DFT results

FeHfGe in I4/mmm by r2SCAN → 4p orbital population per Ge atom (occupied states) 3.2, occupied Ge 4p band centre relative to E<sub>F</sub> -3.47 eV
CuRhNi in P2<sub>1</sub>/m by r2SCAN → 3d orbital population per Ni atom (occupied states) 8.8, occupied Ni 3d band centre relative to E<sub>F</sub> -2.07 eV, 4d orbital population per Rh atom (occupied states) 8.3, occupied Rh 4d band centre relative to E<sub>F</sub> -2.98 eV, 3d orbital population per Cu atom (occupied states) 9.7, occupied Cu 3d band centre relative to E<sub>F</sub> -2.78 eV
C13H18N4O3S in P-1 by r²SCAN+rVV10 → 2p orbital population per N atom (occupied states) 3.3, N 2p-band center vs. VBM (occupied states) -6.41 eV, 3p orbital population per S atom (occupied states) 4.4, S 3p-band center vs. VBM (occupied states) -2.10 eV
InZr<sub>6</sub>Sb<sub>2</sub> in P-62m by r2SCAN → 4d orbital population per Zr atom (occupied states) 3.1, occupied Zr 4d band centre relative to E<sub>F</sub> -1.56 eV, 5s orbital population per In atom (occupied states) 1.1, occupied In 5s band centre relative to E<sub>F</sub> -6.20 eV, 5p orbital population per In atom (occupied states) 2.5, occupied In 5p band centre relative to E<sub>F</sub> -2.01 eV
UY<sub>6</sub>O<sub>12</sub> in R-3 by r2SCAN → 2p orbital population per O atom (occupied states) 4.8, O 2p-band center vs. VBM (occupied states) -1.70 eV
Pd<sub>5</sub>Nb in Cmmm by r2SCAN → 4d orbital population per Nb atom (occupied states) 3.9, occupied Nb 4d band centre relative to E<sub>F</sub> -3.44 eV, 4d orbital population per Pd atom (occupied states) 9.2, occupied Pd 4d band centre relative to E<sub>F</sub> -3.18 eV
Ni<sub>4</sub>ZrB in P6/mmm by r2SCAN → 4d orbital population per Zr atom (occupied states) 3.0, occupied Zr 4d band centre relative to E<sub>F</sub> -2.99 eV, 3d orbital population per Ni atom (occupied states) 8.8, occupied Ni 3d band centre relative to E<sub>F</sub> -2.46 eV, 2p orbital population per B atom (occupied states) 2.7, occupied B 2p band centre relative to E<sub>F</sub> -4.85 eV
In2Al in I4/mcm by r2SCAN → 5s orbital population per In atom (occupied states) 1.3, occupied In 5s band centre relative to E<sub>F</sub> -4.53 eV, 5p orbital population per In atom (occupied states) 1.7, occupied In 5p band centre relative to E<sub>F</sub> -3.64 eV, 3p orbital population per Al atom (occupied states) 2.1, occupied Al 3p band centre relative to E<sub>F</sub> -4.14 eV
CuSb<sub>6</sub>O<sub>16</sub>S<sub>2</sub> in P-1 by r²SCAN+rVV10 → 3d orbital population per Cu atom (occupied states) 9.2, Cu 3d-band center vs. VBM (occupied states) -2.19 eV, 5s orbital population per Sb atom (occupied states) 1.6, Sb 5s-band center vs. VBM (occupied states) -5.91 eV, 5p orbital population per Sb atom (occupied states) 1.5, Sb 5p-band center vs. VBM (occupied states) -3.76 eV
RbLaN<sub>4</sub>H<sub>8</sub> in C2/c by r2SCAN → 4p orbital population per Rb atom (occupied states) 6.0, Rb 4p-band center vs. VBM (occupied states) -10.25 eV, 5d orbital population per La atom (occupied states) 1.2, La 5d-band center vs. VBM (occupied states) -2.23 eV, 4f orbital population per La atom (occupied states) 0.2, La 4f-band center vs. VBM (occupied states) -1.24 eV
Sn<sub>2</sub>In<sub>2</sub>S<sub>5</sub> in C2/m by r²SCAN+rVV10 → 3p orbital population per S atom (occupied states) 4.6, S 3p-band center vs. VBM (occupied states) -3.79 eV
Ir<sub>2</sub>Rh<sub>3</sub>Ni<sub>3</sub> in C2/m by r2SCAN → 3d orbital population per Ni atom (occupied states) 8.7, occupied Ni 3d band centre relative to E<sub>F</sub> -2.12 eV, 4d orbital population per Rh atom (occupied states) 8.2, occupied Rh 4d band centre relative to E<sub>F</sub> -3.26 eV, 5d orbital population per Ir atom (occupied states) 7.9, occupied Ir 5d band centre relative to E<sub>F</sub> -3.75 eV